Computed values

PBE predicts that perovskite BaS3Zr (space group Pnma, No. 62) (-3% biaxial strain in the (010) plane) has an E(ε) − E(0) of 18.31 meV per atom and a mean in-plane stress σ_∥ (positive = tensile) of -3.578 GPa.

LDA predicts that Al3AsP2 (space group P3m1, No. 156) (+6.75% shear strain between [1-100] and [11-20]) has an E(ε) − E(0) of 14.64 meV per atom and a τ_shear of 3.344 GPa.